Calculated properties

Task: estimate the r2SCAN+rVV10 result for a vacancy of O at the head-to-tail 90° domain wall on (011) in polar orthorhombic (Pca21) Hf0.5Zr0.5O2 (a twin that exchanges b and c, by the operation (a,c,b), cations ordered in planes that alternate along a, charge 0, defect at (0.25, 0.75, 0.75) of the non-polar parent's cell, 3-fold O site, one defect per 75 Å² of wall) (remark: not checked against measurements; the wall slides freely from some places).
Answer: energy of attraction between the defect and the domain wall (negative if they repel) 0.257 eV

Q: What does RPBE on rescaled r2SCAN geometries give for interstitial N paired with Cu substituting for Ru in ruthenium in P63/mmc (96-site supercell) (remark: not checked against measurements)?
A: The binding energy (most stable structure identified, positive for attraction and negative for repulsion) is 0.266 eV.

Q: What does r2SCAN meta-GGA give for interstitial O near the Si(111)/SiO2 interface (0.7 Å into the Si from interface 2, bonded to 2 Si at charge 0, bonded to 2 Si at charge -2) (remark: one site in one model; one charge is only metastable; its rebonding leaves an atom further out short of a bond; the defect moves or rebonds away from this site; its depth differs with its charge; the same calculation in HSE06 missed its lab check)?
A: The E(0/-1) − E_V, with E_V of Si is 2.83 eV and the E(0/-2) − E_V, with E_V of Si is 1.96 eV.

Q: What does RPBE//r2SCAN+rVV10 give for HBr/Cu2O(111) (2.4 molecules nm⁻² adsorbed on the clean surface) (1.24 nm² cell) (remark: a rebuilt layer, which a real surface needn't reach)?
A: The ΔV_vac relative to the unmodified surface, referenced to the bulk-like potential in the slab interior is 0.42 eV.

Task: estimate the RPBE result for niobium nitride in Fm-3m (in shear on (110) along [001], other stresses relaxed) (remark: not checked against measurements; in r2SCAN the structure is unstable, or nearly so, even before it's strained; another distortion may set in much earlier; earlier instabilities weren't tested).
Answer: engineering shear strain γ_m corresponding to the stress maximum 46.1 %

Q: What does HSE06 hybrid DFT give for Ga on As's site next to Zn on Ga's site in zinc-blende GaAs in F-43m (in its lowest form at each charge)?
A: The shift of the defect formation energy on -1.5% hydrostatic volume change, q = -1, Fermi level pinned at the valence band maximum is 51 meV, the shift of the defect formation energy on +1.5% hydrostatic volume change, q = -1, Fermi level pinned at the valence band maximum is -56 meV, the ΔE_f at -2% biaxial strain in the (001) plane, lowest-energy defect orientation, q = -1, E_F = E_VBM is -45 meV, the ΔE_f at +2% biaxial strain in the (001) plane, lowest-energy defect orientation, q = -1, E_F = E_VBM is -253 meV, the formation enthalpy change of the defect in charge state -1 with uniaxial loading along [110] to -1% strain, preferred orientation, Fermi energy at the valence-band edge is -80 meV and the formation enthalpy change of the defect in charge state -1 with uniaxial loading along [110] to +1% strain, preferred orientation, Fermi energy at the valence-band edge is -84 meV.

Task: estimate the G0W0@ωB97X-D3(BJ)//ωB97X-D3(BJ) result for gaseous InMe3(thf) (name: trimethyl(tetrahydrofuran)indium).
Answer: IE of occupied level 1, numbered from the top with degenerate levels merged 8.7 eV

Task: estimate the DD-PBE0 on HSE06 geometries result for the zirconium-fluorine pair (Zr_Al–F_O) in alpha-aluminum oxide in R-3c (charge +1, spin 1/2, about C1 symmetry, nucleus: O with 4 Al at 1.89 to 2.02 Å, 3.04 Å from the atom with the most spin).
Answer: a_iso(¹⁷O) -11.2 MHz, anisotropic ¹⁷O hyperfine coupling constant b (A∥ = a + 2b) -1.30 MHz, ¹⁷O quadrupole coupling constant 2.52 MHz and Voronoi spin population of the atom 0.011 electrons

Task: estimate the ωB97M-V/SMD//B3LYP-D4 result for the aqueous cleavage of the Ge-Ge bond of Ge(OH)2F-GeH3 (a cluster model of germanium) by water (3 further explicit waters, in pure water, associative path) (remark: this method missed its lab check).
Answer: relative electronic energy of the pre-reactive complex (separated reactants set to zero) -34.2 kJ mol⁻¹, ΔE_elec of TS1 (Ge–O formation, 2 H transfers) vs. separated reactants 11.8 kJ mol⁻¹, electronic energy of the first intermediate (adduct) relative to the separated reactants 0.3 kJ mol⁻¹, relative electronic energy of TS2 (Ge–Ge scission, separated reactants = 0) 119.0 kJ mol⁻¹, electronic energy change from the isolated reactants to the second intermediate (bond cleaved, center bearing a new group) 119.9 kJ mol⁻¹ and TS3 electronic energy (H transfer, vs. free reactants) 121.8 kJ mol⁻¹

Q: What does PBEsol ΔSCF on r2SCAN+rVV10 geometries give for a surface Ta atom (bonded to 10 Ta, and to 2 C of the adsorbate; 0.1 Å above the adsorbate-free surface's top heavy atom) beside intact adsorbed HfCp(NMe2)3 on clean Ta(110) surface (coverage 0.81 per nm²) (remark: its lab check passed, but had no case like this; partly dissociated, with a bond stretched by over 18%)?
A: The Ta 4f7/2 binding energy (referenced to the Fermi level, calibrated to one measured line) is 22.19 eV and the XPS chemical shift of Ta 4f7/2 from the substrate component is 0.62 eV.

Q: What does rev-vdW-DF2 give for CH2CCH2 adsorbed on CH3C-precovered Ir(111) with 6.2 CH3C per nm² (1.61 nm² cell)?
A: The smallest bond length between C of the adsorbate and Ir of the surface is 2.05 Å, the C–H bond distance in the adsorbate is 1.10 Å and the longest carbon-carbon bond length in the adsorbate is 1.46 Å.

Task: estimate the r2SCAN meta-GGA result for tantalum-site vanadium in anosovite-type tantalum(V) nitride (on the 8f site with 6 N neighbours at a mean 2.09 Å).
Answer: Bader charge on V for defect charge state q = +4 1.96 e, Bader charge on V for defect charge state q = 0 2.05 e, Bader charge on V for defect charge state q = -1 1.96 e and Bader charge on V for defect charge state q = -2 1.79 e